First-principles data

Crystal	Space group	Case	Theory	Result
CsC4O3SF9	P21	-	DFT (r2SCAN)	Kurtz–Perry effective second-harmonic generation coefficient d_KP 0.16 pm/V; maximum SHG coefficient d for parallel pump and harmonic polarizations 0.29 pm/V; Miller's ratio 0.137 pm/V
Ca2CuO3	No. 71	1s core orbital of oxygen	hybrid DFT (HSE06)	binding energy relative to the valence band maximum 526.99 eV